DFT results

SiH₃SiH₂SiH₂ on Ni/Si-terminated NiSi(111) + 1.3 iPr-amd/nm² precoverage, 1.54 nm² cell, iPr-amd: N,N'-diisopropylacetamidinate by rev-vdW-DF2 -> shortest bond from adsorbate Si to surface Si 2.30 Å, shortest bond from adsorbate Si to surface Ni 2.58 Å, shortest bond from adsorbate H to surface Ni 1.77 Å, longest Si-H bond length within the adsorbate 1.58 Å, longest Si-Si bond length within the adsorbate 2.36 Å